Al5CoTi2 [P4/mmm], at 4.5 GPa / LDA+SOC / net spin moment: 0.0 μB/atom